Relaxed structures from a DFT study of the etch step (*NH)SiF3 + H2O(g) → *NH2 + SiF3(OH)(g) (H2O breaking the last Si-N back bond) on α-cristobalite SiO2(101) with 4.9 single silanols per nm²

They can include metastable forms, forms that only their symmetry keeps from distorting, and reference structures, such as a clean host or a free molecule. Many lattices were held, and may come from another functional. Learned potentials proposed many of the starting structures, and made any amorphous part.

A slab (3 F, 16 H, 1 N, 63 O and 33 Si atoms), relaxed in r2SCAN+rVV10 with the first 40 atoms held:
116
Lattice="12.8567 0 0 -2.0524 12.6918 0 0 0 27.5" pbc="T T F"
H 7.08 2.814 6
H 3.353 5.987 6
H -0.375 9.16 6
H 8.755 12.333 6
H 1.73 0.184 6.474
H 10.859 3.357 6.474
H 7.132 6.53 6.474
H 3.405 9.703 6.474
O 5.86 1.102 7.332
O 2.133 4.275 7.332
O 11.262 7.448 7.332
O 7.535 10.621 7.332
Si 6.589 2.542 7.355
Si 2.862 5.715 7.355
Si -0.866 8.888 7.355
Si 8.264 12.061 7.355
Si 2.254 0.295 7.843
O 9.267 0.518 7.773
Si 11.383 3.467 7.843
O 5.539 3.691 7.773
Si 7.656 6.64 7.843
O 1.812 6.864 7.773
Si 3.929 9.813 7.843
O 10.941 10.037 7.773
O 0 2.816 7.898
O 9.129 5.989 7.898
O 5.402 9.162 7.898
O 1.675 12.335 7.898
Si 5.232 0.017 8.345
O 2.383 1.84 8.29
Si 1.505 3.19 8.345
O 11.512 5.013 8.29
Si 10.634 6.363 8.345
O 7.785 8.186 8.29
Si 6.907 9.536 8.345
O 4.058 11.358 8.29
O 7.806 2.577 8.414
O 4.078 5.75 8.414
O 0.351 8.923 8.414
O 9.481 12.096 8.414
Si 10.776 11.237 8.85
Si 9.107 1.72 8.854
O 10.409 2.676 8.865
Si 5.379 4.893 8.852
O 6.681 5.849 8.865
Si 1.651 8.066 8.855
O 2.954 9.023 8.867
O -0.773 12.187 8.868
O 5.234 0.633 9.838
O 1.532 3.829 9.825
O 10.671 7.011 9.819
O 6.931 10.181 9.822
O 10.529 10.656 10.335
O 8.93 1.151 10.356
O 5.194 4.319 10.352
O 1.465 7.496 10.357
O 0.119 2.132 11.242
O 9.216 5.33 11.21
O 5.456 8.533 11.233
Si 4.596 0.425 11.305
Si 0.87 3.567 11.268
Si 9.995 6.75 11.254
Si 6.265 9.937 11.266
O 1.737 11.711 11.333
O 3.6 1.65 11.639
O -0.171 4.759 11.6
O 8.964 7.946 11.587
O 5.265 11.153 11.616
Si 9.419 1.366 11.888
Si 5.681 4.546 11.881
Si 1.931 7.69 11.898
Si 11.045 10.83 11.858
O -0.343 10.18 12.001
O 10.889 0.751 12.133
O 7.151 3.931 12.13
O 3.411 7.096 12.143
O 5.804 6.116 12.24
O 9.535 2.932 12.268
O 2.025 9.25 12.312
O -1.663 12.387 12.259
O 5.787 0.457 12.401
Si 12.445 1.093 12.378
O 2.026 3.616 12.398
Si 8.699 4.308 12.365
O 11.15 6.765 12.386
Si 4.957 7.484 12.371
O 7.426 9.936 12.392
Si 1.166 10.617 12.38
Si -0.393 5.889 12.742
Si 8.738 9.058 12.745
O 8.367 0.593 12.84
Si 3.361 2.784 12.777
O 4.63 3.785 12.845
O 0.886 6.877 12.832
O 10.017 10.046 12.836
Si 5.049 12.277 12.763
O -0.171 1.768 13.842
O 8.925 5.021 13.816
O 5.197 8.163 13.836
O 1.288 11.314 13.843
H 0.734 1.715 14.184
O 3.011 2.12 14.216
H 9.827 4.963 14.166
O -0.755 5.178 14.163
H 6.105 8.108 14.171
O 8.384 8.319 14.153
H 5.069 10.481 14.228
N 4.788 11.461 14.245
H -0.354 4.321 14.349
H 8.721 7.422 14.277
H 3.655 1.522 14.615
H 1.309 10.753 14.624
F 5.273 0.606 15.388
Si 3.986 11.934 15.633
F 2.93 10.861 16.115
F 4.92 12.171 16.873
